First-principles data

Compound; Functional; Barrier height for holes going from AgCuS to BaSnO3 [eV]; Barrier height for electrons going from BaSnO3 to AgCuS [eV]
Cmcm AgCuS(010) on Pm-3m BaSnO3(100); r²SCAN+rVV10 with HSE06 band edges; 1.64; 0.180